Simulation summary

Crystal & System & Theory & Shortest Pd-O distance (center to ligand) [Å] & Longest Pd-O distance (center to ligand) [Å] & Smallest O-Pd-O angle [degrees] & Largest O-Pd-O angle [degrees] \\
\hline
gaseous Pd(OH)(hfac)⁺ & doublet, cation of: (hexafluoroacetylacetonato)(hydroxo)palladium & ωB97X-D3(BJ) & 1.847 & 1.944 & 93 & 173 \\